Simulation summary

When neutral antisite Al on the La sublattice in tetragonal LaTiAlGe2 (#119) (25-site supercell) is calculated with HSE06, the D(E) averaged from about 0.4 eV below to about 0.4 eV above E_F is 0.478 states/eV per atom. We ran r²SCAN on Cu at the In position in rock-salt indium monoarsenide (#225) (1-in-16 replacement) and found that its D(E) averaged from about 0.4 eV below to about 0.4 eV above E_F is 0.522 states/eV per atom. When hexagonal Y2FeCo3 (#194) is calculated with PBEsol, the D(E) averaged from about 0.4 eV below to about 0.4 eV above E_F is 1.145 states/eV per atom, the spin polarization ratio near the Fermi energy is -38.76 %, the G_VRH is 35.67 GPa, the Hill Young's modulus E_H is 97.29 GPa, the elastic stiffness c11 is 173.1 GPa and the elastic stiffness c12 is 101.0 GPa. When a neutral Sn interstitial in NiSn2 (Fm-3m) (24-atom cell) is calculated with PBEsol (remark: doubtful), the D(E) averaged from about 0.4 eV below to about 0.4 eV above E_F is 0.496 states/eV per atom.